Q: What does r2SCAN meta-GGA give for interstitial O complexed with a H interstitial in α-Al2O3 in R-3c, #167 (q = -1)?
A: The net atomic charge from Bader analysis for one Al atom 3.2 Å from the center of the defect is 2.51 e, the net atomic charge from Bader analysis for one Al atom 3.4 Å from the center of the defect is 2.50 e, the net atomic charge from Bader analysis for one O atom 3.4 Å from the center of the defect is -1.66 e, the net atomic charge from Bader analysis for one O atom 5.1 Å from the center of the defect is -1.66 e, the net atomic charge from Bader analysis for one Al atom 5.2 Å from the center of the defect is 2.50 e and the net atomic charge from Bader analysis for one O atom 5.2 Å from the center of the defect is -1.67 e.